BaNb2O6 (No. 162); PBEsol; enthalpy of formation: -3.1 eV atom⁻¹
ZrSnSe3S, two-dimensional crystal; HSE06; calculated band gap: 0.4 eV
B2NP (No. 160), (11-20) surface, 8.7 Å film; PBEsol; valence band maximum below the vacuum level: 4.8 eV
rhombohedral Bi2Se3 (No. 166), two-dimensional crystal, 1 layer; SevenNet-l3i5+D3(BJ) (machine-learned potential); cleaving energy: 0.4 J m⁻²
ZrC (No. 186); PBE; calculated largest E_g near the Fermi energy: 0.571 eV; calculated highest occupied to lowest unoccupied eigenvalue gap: 0.571 eV
Ga5N2P2As (No. 160), neutral P vacancy (V(P)) (site 2 of 2), 40-atom cell; LDA; density of states N(E) averaged over approximately E_F ± 0.4 eV: 0.127 states/eV per atom
PdNi3 (No. 47), (110) surface, 4.1 Å film; WC (remark: doubtful: it includes the strain energy of another functional's geometry); surface energy γ: 2.3 J m⁻²
MgZn5S2Se3Te (No. 6); PBEsol; electron effective mass: 0.12 m_0
KFe2As2 (No. 139), neutral K vacancy (V(K)), 25-atom cell; r2SCAN; density of states N(E) averaged over approximately E_F ± 0.4 eV: 0.626 states/eV per atom; electron spin polarization in an energy window around E_F: -49.87 %; net μ_spin per cell: 10.47 μB; largest local spin magnetic moment μ_spin: 1.704 μB
fcc Au, (111) surface, 16.8 Å film; LDA (VWN) (remark: doubtful: it includes the strain energy of another functional's geometry); surface energy γ: 1.3 J m⁻² [experimental value: Au (fcc, Fm-3m): mean surface energy 1.4 J/m²]
AgY (Pm-3m), neutral Y-on-Ag antisite, 32-atom cell; LDA; density of states N(E) averaged over approximately E_F ± 0.4 eV: 1.016 states/eV per atom
ordered Cd0.375Hg0.125Zn0.5Se (No. 160), neutral Zn vacancy (V(Zn)) (site 2 of 2), 32-atom cell, from the pure elements; PBE+D3 (remark: doubtful: it includes the strain energy of another functional's geometry); formation energy E_f: 3.2 eV
SnPbGe2Se3S (No. 8); GLLB-SC; electron effective mass: 0.36 m_0
SnGeSi4 (Imm2), neutral Si vacancy (next to 2 Ge and 2 Si), 30-atom cell; PBE; mean radial shift ⟨Δr⟩ of the defect's first neighbours (negative if inward): -0.155 Å; largest host-atom relaxation distance: 0.272 Å
w-BN (P63mc), neutral B vacancy, 36-atom cell; PBEsol (remark: doubtful: the moment doesn't fit the electron count, so bands are partly filled on this k-mesh); net μ_spin per cell: 1.683 μB; largest local spin magnetic moment μ_spin: 0.406 μB
TiAl (No. 129), (100) surface, 5.6 Å film; r2SCAN; calculated band gap: 0.0 eV [experimental value: bulk TiAl (phase not stated): band gap 0 eV (metallic, no gap)]
Cd4ZnHgTe6 (Pm); PBEsol; V/N: 33 Å³/atom
Ga2TeSe (Cm); PBE+D3(BJ); V/N: 27 Å³/atom
CoNiGe2 (No. 26), (010) surface, 11.9 Å film; PBE; surface energy γ: 1.8 J m⁻²
NaLiCoAlO4 (No. 8); PET-OMat-S+D3(BJ) (machine-learned potential); V/N: 9 Å³/atom
ordered Hf0.2Zr0.4Ti0.4N (No. 71); RPBE; enthalpy of formation: -1.7 eV atom⁻¹
Pt2Co3Ni3 (C2/m); LDA; calculated band gap: 0.0 eV
HfZrO4 (P21/m), (010) surface, 5.4 Å film; LDA (remark: doubtful: the cell's symmetry or starting geometry may have kept it from a lower structure); calculated band gap: 2.7 eV
CoAl, (110)-oriented film, about 8 Å thick; PBE; unit-cell parameter a: 2.851 Å; lattice parameter b: 4.032 Å; average nearest-neighbor distance ⟨d_NN⟩: 2.437 Å; thickness t measured between outermost atomic centres: 6.237 Å